DFT results

With DFT-r2SCAN, we obtain for the (110) face of KAlO2 (potassium aluminate) [Fd-3m] (remark: perhaps lowered by a distortion) a specific surface energy of 1.10 J m⁻².

Calculations on MgK2SiO4(101) [Pca2_1] with DFT-r2SCAN yield a specific surface energy of 0.81 J m⁻².

Calculations on ordered In0.9375Ga0.0625Sb(021) [Cm] with r²SCAN+rVV10 yield a specific surface energy of 0.51 J m⁻².

Calculations on Cu3Y2(010) [Cmcm] with DFT-r2SCAN yield a specific surface energy of 0.91 J m⁻².

Calculations on Pd2CeSi2(103) [I4/mmm] with DFT-r2SCAN yield a specific surface energy of 1.28 J m⁻².

With DFT-r2SCAN, we obtain for Nb15SiB16(241) [Cmm2] a specific surface energy of 2.90 J m⁻².

With DFT-r2SCAN, we obtain for Zn3SeS2(101) [Cc] a specific surface energy of 0.50 J m⁻².

Calculations on KSbO3-type Ru3Bi3O11(100) with DFT-r2SCAN yield a specific surface energy of 0.87 J m⁻².

Calculations on V5GeSi2(151) [Fmmm] with DFT-r2SCAN yield a specific surface energy of 2.39 J m⁻².

Calculations on ordered HgTe0.8Se0.2(10-11) [R3m] with DFT-r2SCAN yield a specific surface energy of 0.21 J m⁻².

With DFT-r2SCAN, we obtain for the (210) surface of B2 HfRu [Pm-3m] a specific surface energy of 2.77 J m⁻².

Calculations on TaMgLaCaO6(101) [Pc] with DFT-r2SCAN yield a specific surface energy of 1.47 J m⁻².

With DFT-r2SCAN, we obtain for the (011) face of LaYO3 (lanthanum yttrium oxide) [Ibca] a specific surface energy of 1.07 J m⁻².

With r²SCAN+U, we obtain for FeLiRb2F6(111) [Fm-3m] (remark: may be polar) a specific surface energy of 0.69 J m⁻².

With r²SCAN+rVV10, we obtain for the (110) surface of PbCuAsO4 [P-1] a specific surface energy of 0.49 J m⁻².

Calculations on InCdAsTe(11-20) [R3m] with DFT-r2SCAN yield a specific surface energy of 0.37 J m⁻².

With DFT-r2SCAN, we obtain for the (221) surface of Zr8N7 [C2/m] a specific surface energy of 1.63 J m⁻².

Calculations on Pd5Se(10-1) [C2/m] with DFT-r2SCAN yield a specific surface energy of 0.98 J m⁻².

With DFT-PBEsol, we obtain for W3Ta4Ti(112) [Pmmm] a specific surface energy of 2.87 J m⁻².

With DFT-r2SCAN, we obtain for BeCu7(103) [P4/mmm] a specific surface energy of 1.72 J m⁻².

With DFT-r2SCAN, we obtain for IrFe5(010) [Cmmm] a specific surface energy of 2.57 J m⁻².

Calculations on Mo16ScY15O48(021) [Cm] with r²SCAN+U yield a specific surface energy of 1.61 J m⁻².

Calculations on Sc4As3S(201) [Cmmm] with r²SCAN+rVV10 yield a specific surface energy of 0.85 J m⁻².

Calculations on ZnS2O6F2(0001) [P-3] with r²SCAN+rVV10 yield a specific surface energy of 0.10 J m⁻².